[r2SCAN] Sn4As3 [R-3m]: intraband plasma energy at the r2SCAN level = 4.96 eV, electrical resistivity of a square nanowire 8 nm wide at 300 K (r2SCAN) = 37.2 μΩ cm, electrical resistivity due to phonon scattering at 77 K, calculated with Ziman's formula and the r2SCAN functional = 4.63 μΩ cm, r2SCAN relative temperature coefficient of the electron-phonon resistivity, d(ln ρ)/dT, at 300 K = 0.349 % per K, Drude relaxation time at 300 K (r2SCAN) = 8.2 fs, electrical resistivity anisotropy ratio (max/min) = 2.05
[r2SCAN] NiPtInSb [P3m1]: intraband plasma energy at the r2SCAN level = 5.66 eV, electrical resistivity of a square nanowire 8 nm wide at 300 K (r2SCAN) = 14.8 μΩ cm, electrical resistivity due to phonon scattering at 77 K, calculated with Ziman's formula and the r2SCAN functional = 1.96 μΩ cm, r2SCAN relative temperature coefficient of the electron-phonon resistivity, d(ln ρ)/dT, at 300 K = 0.351 % per K, Drude relaxation time at 300 K (r2SCAN) = 14.6 fs, electrical resistivity anisotropy ratio (max/min) = 6.71
[r2SCAN] tetragonal zirconium silicon telluride [P4/nmm, No. 129]: intraband plasma energy at the r2SCAN level = 3.50 eV, electrical resistivity of a square nanowire 8 nm wide at 300 K (r2SCAN) = 34.9 μΩ cm, electrical resistivity due to phonon scattering at 77 K, calculated with Ziman's formula and the r2SCAN functional = 2.03 μΩ cm, r2SCAN relative temperature coefficient of the electron-phonon resistivity, d(ln ρ)/dT, at 300 K = 0.39 % per K, Drude relaxation time at 300 K (r2SCAN) = 21.1 fs, electrical resistivity anisotropy ratio (max/min) = 12.77
[r2SCAN] hexagonal scandium monotelluride [P63/mmc, No. 194]: intraband plasma energy at the r2SCAN level = 2.30 eV, electrical resistivity of a square nanowire 8 nm wide at 300 K (r2SCAN) = 92.9 μΩ cm, electrical resistivity due to phonon scattering at 77 K, calculated with Ziman's formula and the r2SCAN functional = 13.95 μΩ cm, r2SCAN relative temperature coefficient of the electron-phonon resistivity, d(ln ρ)/dT, at 300 K = 0.36 % per K, Drude relaxation time at 300 K (r2SCAN) = 11.3 fs, resistivity anisotropy ρ_max/ρ_min (r2SCAN) = 1.96
[r2SCAN] Li3Pd4Pb [I4/mmm]: intraband plasma energy at the r2SCAN level = 4.93 eV, electrical resistivity of a square nanowire 8 nm wide at 300 K (r2SCAN) = 19.8 μΩ cm, electrical resistivity due to phonon scattering at 77 K, calculated with Ziman's formula and the r2SCAN functional = 1.70 μΩ cm, r2SCAN relative temperature coefficient of the electron-phonon resistivity, d(ln ρ)/dT, at 300 K = 0.36 % per K, τ_Drude(300 K) = 22.8 fs, resistivity anisotropy ρ_max/ρ_min (r2SCAN) = 1.68
[r2SCAN] NiCuSb2 [P-3m1]: intraband plasma energy at the r2SCAN level = 6.23 eV, electrical resistivity of a square nanowire 8 nm wide at 300 K (r2SCAN) = 20.5 μΩ cm, electrical resistivity due to phonon scattering at 77 K, calculated with Ziman's formula and the r2SCAN functional = 1.69 μΩ cm, r2SCAN relative temperature coefficient of the electron-phonon resistivity, d(ln ρ)/dT, at 300 K = 0.35 % per K, Drude relaxation time at 300 K (r2SCAN) = 13.6 fs, electrical resistivity anisotropy ratio (max/min) = 1.71
[r2SCAN] Pd5HgSb [P4/mmm]: intraband plasma energy at the r2SCAN level = 5.12 eV, electrical resistivity of a square nanowire 8 nm wide at 300 K (r2SCAN) = 22.5 μΩ cm, phonon-limited electrical resistivity at 77 K from the Ziman formula = 1.75 μΩ cm, r2SCAN relative temperature coefficient of the electron-phonon resistivity, d(ln ρ)/dT, at 300 K = 0.35 % per K, Drude relaxation time at 300 K (r2SCAN) = 21.7 fs, resistivity anisotropy ρ_max/ρ_min (r2SCAN) = 1.07
[r2SCAN] CaIr2Ge2 [I4/mmm]: intraband plasma energy at the r2SCAN level = 4.34 eV, electrical resistivity of a square nanowire 8 nm wide at 300 K (r2SCAN) = 25.2 μΩ cm, electrical resistivity due to phonon scattering at 77 K, calculated with Ziman's formula and the r2SCAN functional = 2.59 μΩ cm, r2SCAN relative temperature coefficient of the electron-phonon resistivity, d(ln ρ)/dT, at 300 K = 0.36 % per K, Drude relaxation time at 300 K (r2SCAN) = 16.8 fs, resistivity anisotropy ρ_max/ρ_min (r2SCAN) = 1.84